| Compound | System | Functional | Remark | Binding energy per atom against free atoms (positive if bound) [eV] |
|---|---|---|---|---|
| adsorbed Mn cluster of size n = 4 on an isolated MoS2 monolayer with a 1/16 fraction of S vacancies in its top S plane | lowest form found, unreacted with the surface | PBEsol | the same calculation in r2SCAN+rVV10 missed its lab check | 3.10 |
| Sn_3 on clean β-Si3N4(0001) | lowest form found, unreacted with the surface | rev-vdW-DF2 | the same calculation in r2SCAN+rVV10 missed its lab check; the program warned about an electronic state; a cluster changed between flat and heaped in this method; the surface is metastable, as it has a lower form | 4.35 |
| niobium cluster (n = 3) on a bare TaC(100) substrate | lowest form found, unreacted with the surface | PBEsol | the same calculation in r2SCAN+rVV10 missed its lab check; the program warned about an electronic state | 6.29 |